Simulation summary

| formula | case | theory | remark | ΔEB(Ga 1s, initial state) with respect to the pristine-film Ga average [eV] | initial-state Ga 1s core-level shift (CLS) from the same atom's binding energy in the pristine structure [eV] |
|---|---|---|---|---|---|
| amorphous Ga-Zn-O with Ga:Zn = 2:1 | Ga atom (bonded to 4 O; 3.49 Å from the defect) at an O vacancy with one H 2.6 Å away (charge -1; as H on metal; the missing O was bonded to 3 Ga; the metals nearest to the vacant site are Ga at 1.4 Å, Ga at 1.6 Å, Ga at 2.2 Å, Ga at 3.4 Å and Zn at 3.4 Å) | r²SCAN | not checked against measurements; a learned potential made the glass; metals trap two of the electrons; without the cell's charged background, about 0.2 eV higher per unit of positive charge; with the core hole its sign may differ | -0.10 | -0.31 |
| a-Ga2O3 | Ga atom (bonded to 4 O; 3.63 Å from the defect) at interstitial H (charge +1; as a hydroxyl; nearest metals Ga at 2.3 Å, Ga at 2.4 Å, Ga at 2.4 Å, Ga at 2.5 Å and Ga at 2.9 Å) | r²SCAN | not checked against measurements; a learned potential made the glass; without the cell's charged background, about 0.2 eV higher per unit of positive charge; with the core hole its sign may differ | 0.02 | 0.14 |
| amorphous In-Ga oxide (In:Ga = 1:2) | Ga atom (bonded to 5 O; 2.48 Å from the defect) at interstitial H (charge +1; as a hydroxyl; nearest metals Ga at 2.5 Å, In at 2.9 Å, In at 2.9 Å, Ga at 3.0 Å and Ga at 3.2 Å) | r²SCAN | not checked against measurements; a learned potential made the glass; the structure isn't a minimum in HSE06; without the cell's charged background, about 0.2 eV higher per unit of positive charge; with the core hole its sign may differ | 0.47 | 0.16 |
| amorphous Ga-Zn oxide (Ga:Zn = 1:1) | Ga atom (bonded to 5 O; 3.93 Å from the defect) at an O vacancy (charge +2; the missing O was bonded to 2 Ga and 1 Zn; nearest metals Ga at 2.7 Å, Ga at 3.2 Å, Ga at 3.3 Å, Zn at 3.4 Å and Ga at 3.5 Å) | r²SCAN | not checked against measurements; a learned potential made the glass; includes a lasting rearrangement of the glass; without the cell's charged background, about 0.2 eV higher per unit of positive charge; with the core hole its sign may differ | 0.07 | 0.06 |
| amorphous In-Ga-O with In:Ga = 1:5 | Ga atom (bonded to 4 O; 3.70 Å from the defect) at interstitial H (charge -1; as H on metal; nearest metals Ga at 1.6 Å, Ga at 2.9 Å, In at 3.4 Å, In at 3.4 Å and Ga at 3.5 Å) | r²SCAN | not checked against measurements; a learned potential made the glass; usually not the lowest form at this charge; without the cell's charged background, about 0.2 eV higher per unit of positive charge; with the core hole its sign may differ | 0.30 | -0.03 |
| amorphous InGaZnO_x (In/Ga/Zn molar ratio 1/4/1) | Ga atom (bonded to 5 O; to 6 O without the defect; 3.25 Å from the defect) at an O vacancy holding one H (charge -1; as H on metal; the missing O was bonded to 1 In, 2 Ga and 1 Zn; nearest metals Zn at 2.1 Å, In at 2.2 Å, Ga at 2.2 Å, Ga at 2.8 Å and Zn at 3.1 Å) | r²SCAN | not checked against measurements; a learned potential made the glass; it may ionize in a larger cell; metals trap two of the electrons, and in HSE06 such forms are almost never as stable as charge +1; without the cell's charged background, about 0.2 eV higher per unit of positive charge; with the core hole its sign may differ | -0.18 | -0.14 |
| amorphous InGaZnO_x (In/Ga/Zn molar ratio 2/3/1) | Ga atom (bonded to 4 O; to 5 O without the defect; 3.93 Å from the defect) at an O vacancy holding one H (charge -1; as H on metal; the missing O was bonded to 2 In, 1 Ga and 1 Zn; nearest metals In at 1.7 Å, Zn at 2.2 Å, Ga at 2.3 Å, In at 3.1 Å and Ga at 3.4 Å) | r²SCAN | not checked against measurements; a learned potential made the glass; it may ionize in a larger cell; metals trap two of the electrons, and in HSE06 such forms are almost never as stable as charge +1; without the cell's charged background, about 0.2 eV higher per unit of positive charge; with the core hole its sign may differ | 0.25 | 0.14 |
| amorphous InGaZnO_x (In/Ga/Zn molar ratio 1/3/6) | Ga atom (bonded to 4 O; 3.16 Å from the defect) at interstitial H (charge -1; as H on metal; nearest metals In at 1.8 Å, Zn at 1.9 Å, Zn at 2.5 Å, Zn at 3.0 Å and Zn at 3.0 Å) | r²SCAN | not checked against measurements; a learned potential made the glass; usually not the lowest form at this charge; without the cell's charged background, about 0.2 eV higher per unit of positive charge; with the core hole its sign may differ | -0.17 | -0.08 |
| amorphous Ga-Zn-O with Ga:Zn = 5:1 | Ga atom (bonded to 4 O; 2.50 Å from the defect) at interstitial H (charge -1; as a hydroxyl; nearest metals Ga at 2.5 Å, Ga at 2.5 Å, Ga at 2.5 Å, Zn at 2.6 Å and Ga at 3.2 Å) | r²SCAN | not checked against measurements; a learned potential made the glass; metals trap two of the electrons; without the cell's charged background, about 0.2 eV higher per unit of positive charge; with the core hole its sign may differ | -0.15 | -0.19 |
| amorphous InGaZnO_x (In/Ga/Zn molar ratio 1/1/2) | Ga atom (bonded to 4 O; 3.04 Å from the defect) at an O vacancy holding one H (charge -1; as H on metal; the missing O was bonded to 1 Ga and 2 Zn; nearest metals Zn at 1.6 Å, Ga at 1.7 Å, Zn at 2.1 Å, Zn at 3.2 Å and Ga at 3.3 Å) | r²SCAN | not checked against measurements; a learned potential made the glass; it may ionize in a larger cell; metals trap two of the electrons, and in HSE06 such forms are almost never as stable as charge +1; without the cell's charged background, about 0.2 eV higher per unit of positive charge; with the core hole its sign may differ | -0.17 | 0.04 |
| amorphous In-Ga-O with In:Ga = 1:1 | Ga atom (neighbours O at 1.85, 1.88, 1.94 and 1.95 Å; H at 1.77 Å; nearest metal Ga at 2.93 Å; 1.77 Å from the defect) at interstitial H (charge -1; as H on metal; nearest metals Ga at 1.8 Å, In at 2.1 Å, In at 2.3 Å, In at 3.0 Å and Ga at 3.3 Å) | r²SCAN | not checked against measurements; a learned potential made the glass; usually not the lowest form at this charge; without the cell's charged background, about 0.2 eV higher per unit of positive charge; with the core hole its sign may differ | -0.28 | -0.20 |
| amorphous InGaZnO_x (In/Ga/Zn molar ratio 1/2/1) | Ga atom (bonded to 4 O; 2.93 Å from the defect) (the higher in shift of 2 such) at an O vacancy holding one H (charge -1; as H on metal; the missing O was bonded to 2 Ga and 1 Zn; nearest metals Ga at 1.4 Å, Ga at 2.1 Å, Zn at 2.6 Å, Ga at 2.9 Å and Ga at 3.1 Å) | r²SCAN | not checked against measurements; a learned potential made the glass; it may ionize in a larger cell; metals trap two of the electrons, and in HSE06 such forms are almost never as stable as charge +1; without the cell's charged background, about 0.2 eV higher per unit of positive charge; with the core hole its sign may differ | 0.06 | -0.02 |
| amorphous Ga-Zn-O with Ga:Zn = 1:2 | Ga atom (bonded to 4 O; 3.30 Å from the defect) at an O vacancy (charge 0; the missing O was bonded to 1 Ga and 3 Zn; nearest metals Zn at 1.7 Å, Zn at 1.8 Å, Zn at 1.9 Å, Ga at 3.0 Å and Zn at 3.2 Å) | r²SCAN | not checked against measurements; a learned potential made the glass; includes a lasting rearrangement of the glass; with the core hole its sign may differ | -0.15 | -0.18 |
| amorphous InGaZnO_x (In/Ga/Zn molar ratio 1/3/2) | Ga atom (with a share of the trapped electrons; neighbours O at 1.87, 2.02 and 2.03 Å; nearest metal Zn at 2.43 Å; 2.48 Å from the defect) at interstitial H (charge -1; as a hydroxyl; nearest metals Ga at 2.5 Å, Zn at 2.5 Å, Zn at 2.6 Å, Ga at 2.7 Å and In at 2.9 Å) | r²SCAN | not checked against measurements; a learned potential made the glass; metals trap two of the electrons, and in HSE06 such forms are almost never as stable as charge +1; includes a lasting rearrangement of the glass; without the cell's charged background, about 0.2 eV higher per unit of positive charge; with the core hole its sign may differ | -0.02 | -0.24 |
| a-InGaZnO4 | Ga atom (bonded to 4 O; 3.64 Å from the defect) at an O vacancy holding two H (charge 0; as one H on metal and a hydroxyl; the missing O was bonded to 3 In; nearest metals In at 2.0 Å, In at 2.2 Å, In at 2.3 Å, Zn at 3.0 Å and In at 3.2 Å) | r²SCAN | not checked against measurements; a learned potential made the glass; includes a lasting rearrangement of the glass; with the core hole its sign may differ | 0.19 | 0.15 |
| amorphous In-Ga-O with In:Ga = 2:1 | Ga atom (bonded to 6 O; 3.64 Å from the defect) at an O vacancy holding two H (charge 0; as two H on metals; the missing O was bonded to 2 In and 2 Ga; nearest metals In at 1.9 Å, Ga at 2.1 Å, In at 2.1 Å, Ga at 2.9 Å and Ga at 3.4 Å) | r²SCAN | not checked against measurements; a learned potential made the glass; includes a lasting rearrangement of the glass; with the core hole its sign may differ | 0.05 | -0.06 |
| amorphous InGaZnO_x (In/Ga/Zn molar ratio 3/1/2) | Ga atom (bonded to 4 O; 3.55 Å from the defect) at an O vacancy with one H 4.4 Å away (charge -1; as H on metal; the missing O was bonded to 3 In; the metals nearest to the vacant site are In at 1.5 Å, In at 2.2 Å, Ga at 2.5 Å, In at 2.7 Å and In at 3.5 Å) | r²SCAN | not checked against measurements; a learned potential made the glass; it may ionize in a larger cell; metals trap two of the electrons, and in HSE06 such forms are almost never as stable as charge +1; includes a lasting rearrangement of the glass; without the cell's charged background, about 0.2 eV higher per unit of positive charge; with the core hole its sign may differ | 0.10 | 0.11 |